Calculations on the neutral point defect Sn_i in intermetallic BaCuSn (P6_3/mmc) (24-atom supercell) with r2SCAN meta-GGA (remark: doubtful: a label or description may not fit the structure that was computed) yield a largest shift of a host atom of 2.563 Å.

Calculations on the neutral point defect H_i in potassium lutetium oxide KLuO2 (P6_3/mmc) (32-atom supercell) with DFT-LDA (remark: doubtful) yield a net spin moment of the cell of 0.000 μB and a largest spin moment on one atom of 0.000 μB.